one adsorbed Al atom at an A-type step (square microfacet) of Al(111) with an alternating Al–Mn step edge by DFT-PBEsol (remark: the same calculation in r2SCAN+rVV10 missed its lab check on barriers; the added element's arrangement is assumed) => E_hop for descent over the step (from the upper edge) 0.001 eV, E_a for step descent by exchange (initial state at the upper step edge) 0.001 eV